First-principles data

With r2SCAN, we obtain for a neutral Ti vacancy (V_{Ti}) (site 1 of 2) in orthorhombic ScTi₃ [Pmmn, orthorhombic] (periodic cell with 32 atoms) a mean density of states in a window of roughly ±0.4 eV centred on EF of 1.238 states/eV per atom. With PBEsol, we obtain for a neutral Fe vacancy in CaFe2Ni3 [P6/mmm] (36-atom cell) a mean density of states in a window of roughly ±0.4 eV centred on EF of 0.801 states/eV per atom, a spin polarization around the Fermi energy of -54.23 %, a net spin magnetisation per cell of 39.01 μ_B and a max. atomic spin moment ms of 2.718 μ_B. Calculations on a Sr dopant on a Ca site (Sr_{Ca}) in tetragonal Ca₂MgPd₄Sb₃ [P4̄m2, tetragonal] (1 of 8 replaced) with PBEsol yield a mean density of states in a window of roughly ±0.4 eV centred on EF of 0.468 states/eV per atom. Calculations on tetragonal TiNbAl₆ [P4/mmm, tetragonal] with PBEsol yield a mean density of states in a window of roughly ±0.4 eV centred on EF of 0.583 states/eV per atom and an enthalpy of mixing ΔH_mix from the Pm3̄m end members TiAl₃ and NbAl₃ of -0.235 meV atom⁻¹. Calculations on a Sn dopant on a Ga site (Sn_{Ga}) in monoclinic Ba₃Ga₂Si₄ [C2/m, monoclinic] (1 of 6 replaced) with HSE06 yield a mean density of states in a window of roughly ±0.4 eV centred on EF of 0.360 states/eV per atom. With vdW-DF2, we obtain for a neutral Au vacancy (V_{Au}) in tetragonal Mg₂Au₂Ag [P4/mbm, tetragonal] (periodic cell with 30 atoms) a mean density of states in a window of roughly ±0.4 eV centred on EF of 0.338 states/eV per atom. With HSE06, we obtain for rhombohedral NbMo₆ [R3̄, rhombohedral] a mean density of states in a window of roughly ±0.4 eV centred on EF of 0.417 states/eV per atom. Calculations on B2 CoGa [Pm-3m] with rMS-RPBEl yield a mean density of states in a window of roughly ±0.4 eV centred on EF of 0.600 states/eV per atom. With r2SCAN, we obtain for a neutral Bi-on-Sn antisite (Bi_{Sn}) in cubic AuSnBi [F4̄3m, cubic] (periodic cell with 24 atoms) a mean density of states in a window of roughly ±0.4 eV centred on EF of 0.353 states/eV per atom. With PBEsol, we obtain for a neutral Cu-on-Mn antisite (Cu_{Mn}) in tetragonal Mn₂Rh₉Cu [P4/mmm, tetragonal] (periodic cell with 48 atoms) a mean density of states in a window of roughly ±0.4 eV centred on EF of 1.254 states/eV per atom, a spin polarization around the Fermi energy of 24.32 %, a net spin magnetisation per cell of 13.1 μ_B and a max. atomic spin moment ms of 2.526 μ_B. With vdW-DF-cx, we obtain for triclinic Ca₄Cu [P1̄, triclinic] a mean density of states in a window of roughly ±0.4 eV centred on EF of 0.948 states/eV per atom. With LAK, we obtain for Rh3S8 [R-3] a mean density of states in a window of roughly ±0.4 eV centred on EF of 0.349 states/eV per atom.